Q: What does r2SCAN+rVV10 give for a shorted capacitor of wurtzite Al0.67Sc0.33N (0001) on Ti-ended TiN(111) and under Ru(0001) (8 cation planes thick, ordered alloy with zigzag chains of the rarer cation, rock-salt TiN and hcp Ru strained to fit the film, abrupt single-domain model, polarized away from the top interface, at the interface that the polarization points away from) (remark: not checked against measurements; the bottom electrode is strained by up to 5.6%)?
A: The number of contacts per unit area between film Al and electrode Ru atoms is 14.5 per nm², the shortest contact distance between film Al and electrode Ru atoms is 2.86 Å and the mean contact distance d(Al_film–Ru_electrode) is 2.98 Å.

Task: estimate the r2SCAN+rVV10 result for a w-AlN(0001) capacitor with RuO2-terminated SrRuO3(001) electrodes under short-circuit boundary conditions (8 cation planes thick, cubic perovskite SrRuO3 strained to fit the film, single domain, at the interface that the polarization points toward) (remark: not checked against measurements; an electrode reconstructed; an interface reacted).
Answer: number of contacts per unit area between film Al and electrode Ru atoms 18.7 per nm², shortest contact distance between film Al and electrode Ru atoms 2.49 Å and mean contact distance d(Al_film–Ru_electrode) 2.80 Å

Task: estimate the r2SCAN+rVV10 result for a shorted capacitor of wurtzite Al0.67Sc0.33N (0001) between Ru(0001) electrodes (8 cation planes thick, ordered alloy with zigzag chains of the rarer cation, hcp Ru strained to fit the film, abrupt single-domain model, at the interface that the polarization points toward) (remark: not checked against measurements).
Answer: number of contacts per unit area between film Al and electrode Ru atoms 15.7 per nm², shortest contact distance between film Al and electrode Ru atoms 2.60 Å, mean contact distance d(Al_film–Ru_electrode) 2.87 Å, number of contacts per unit area between film Sc and electrode Ru atoms 14.5 per nm², shortest contact distance between film Sc and electrode Ru atoms 2.78 Å and mean contact distance d(Sc_film–Ru_electrode) 3.24 Å

Q: What does r2SCAN+rVV10 give for the short-circuited Ru/wz-AlN/Ru heterostructure with all layers (0001)-oriented (8 cation planes thick, hcp Ru strained to fit the film, abrupt single-domain model, at the interface that the polarization points toward) (remark: not checked against measurements)?
A: The number of contacts per unit area between film Al and electrode Ru atoms is 24.0 per nm², the shortest contact distance between film Al and electrode Ru atoms is 2.65 Å and the mean contact distance d(Al_film–Ru_electrode) is 2.85 Å.